DFT results

Au2Al (space group Pnma) was studied in r2SCAN, where its average volume per atom equals 16.6 Å3/atom. Within r2SCAN, AgMgF4 (space group P21/c) is found to have an electron band mass of 28.00 m0.